First-principles data

r²SCAN+D3(BJ) run on orthorhombic MoSeTe in Pnma, 2D sheet, 2-layer-thick film finished: E_vac − E_CBM = 3.91 eV
r²SCAN+D3(BJ) run on rhombohedral AlGaSbAs in R3m, (11-20) surface, film thickness 6.3 Å finished: E_vac − E_CBM = 4.82 eV
PBE+D3(BJ) run on hexagonal MoW2TaS8 in P-6m2, neutral sulfur-site vacancy (site 3 of 4), 36-atom supercell finished: mean radial shift ⟨Δr⟩ of the defect's first neighbours (negative if inward) = -0.027 Å, maximum host-atom displacement = 0.029 Å
DFT (PBEsol) run on Au2Cu in P-3m1, (0001) surface, 13.3 Å film finished: surface energy σ = 0.81 J/m^2